First-principles data

crystal; space group; method; result
Sr2NiZn; R3m, no. 160; r2SCAN+rVV10; "interband ε2 (0.5 eV) 65; interband ε2 (0.75 eV) 31; interband ε2 (1 eV) 16; interband ε2 (1.25 eV) 17; interband ε2 (1.5 eV) 15; interband ε2 (2 eV) 10"
Sr2Ni3CuAs4; P-4m2, no. 115; r²SCAN; "field gradient Vzz (Sr) 1.13 ×10²¹ V/m²; field gradient's asymmetry (Sr) 0.64; quadrupole coupling size (Sr) 8.34 MHz; highest NQR line (Sr) 1.34 MHz; field gradient Vzz (Cu) 0.62 ×10²¹ V/m²; field gradient's asymmetry (Cu) 0.00"
BaMgMoF7; P21/c, no. 14; r2SCAN+U; "mean Bader basin volume (Ba) 23.9 Å³; mean Bader basin volume (Mg) 4.5 Å³; mean Bader basin volume (Mo) 12.5 Å³; mean Bader basin volume (F) 13.8 Å³"
ZrSnSi2O7; C2; r²SCAN; "field gradient Vzz (Si) 1.72 ×10²¹ V/m²; field gradient's asymmetry (Si) 0.49"
Fe13Ir3; Amm2, no. 38; r²SCAN; "magnetisation 2.25 T; spin polarisation at Fermi level 5 %"
Tl2MgVCl6; P21/c; r2SCAN+U; band centre from the valence band top (filled shells, Cl 3p) -3.32 eV
C20H26N4O6; P-1; r2SCAN+rVV10; "electrons per atom (filled shells, C 2p) 2.7; band centre from the valence band top (filled shells, C 2p) -4.55 eV; electrons per atom (filled shells, H 1s) 0.6; band centre from the valence band top (filled shells, H 1s) -5.74 eV; electrons per atom (filled shells, O 2p) 4.7; band centre from the valence band top (filled shells, O 2p) -2.70 eV"
Li2CoSiO4; Pmn21; r2SCAN+U shifted to the HSE06 gap; "refractive index at 589 nm (along a) 1.71; refractive index at 589 nm (along b) 1.68; refractive index at 589 nm (along c) 1.71"
Y3ZrCu4; P4/mmm, no. 123; r²SCAN; "resistivity times mean free path along worst axis 38.3 ×10⁻¹⁶ Ω m²; spin polarisation of current -16 %"
In2Hf3S6; C2/m, no. 12; r²SCAN; resistivity times mean free path along worst axis 177 ×10⁻¹⁶ Ω m²
Pb2MgO5; Cmcm, no. 63; r2SCAN+SOC; "valence spin splitting 0.00 meV; valence spin splitting coefficient α 0.00 eV Å; conduction spin splitting 0.00 meV; conduction spin splitting coefficient α 0.00 eV Å"
Sc2Ti3Co2; C2/m, no. 12; r²SCAN; resistivity times mean free path along worst axis 41.9 ×10⁻¹⁶ Ω m²
Ta2CTe2; R-3m, no. 166; r2SCAN+rVV10; "nearest neighbours (Ta–C) 2.26 Å; nearest neighbours (Ta–Te) 2.81 Å"
Na4ScIn3S8; R-3m, no. 166; HSE06; calculated band gap 2.6 eV
Gd3AlCrS7; P1, no. 1; HSE06; calculated band gap 1.9 eV
CoRhTe6; R-3, no. 148; r²SCAN; "electrons per atom (filled shells, Co 3d) 8.0; band centre from the Fermi level (filled shells, Co 3d) -1.98 eV; electrons per atom (filled shells, Rh 4d) 8.3; band centre from the Fermi level (filled shells, Rh 4d) -3.01 eV; electrons per atom (filled shells, Te 5s) 1.9; band centre from the Fermi level (filled shells, Te 5s) -11.61 eV"